r2SCAN meta-GGA run on wurtzite AlN with B on 4.17% of the cation sites, (0001) film at +3% biaxial strain, one quasi-random Al46B2N48 cell (remark: the same calculation in HSE06 missed its lab check) finished: theoretical energy gap (counting any defect levels) = 4.32 eV
HSE06 at r²SCAN's lattice run on monoclinic HfO2 (P21/c), N on O's site, charge +4, at a 3-fold site of O, C1 symmetry finished: mean N–O distance (defect N to 2 O neighbours) = 1.345 Å